La6Mg2CO (space group Fm-3m)
functional: DFT (r2SCAN)
colour CIELAB (L*): 80
colour CIELAB (a*): -2
colour CIELAB (b*): 7
colour CIELAB (C*): 7

Sc6Ir5Al (space group Immm)
functional: DFT (r2SCAN)
colour CIELAB (L*): 74
colour CIELAB (a*): 7
colour CIELAB (b*): 16
colour CIELAB (C*): 17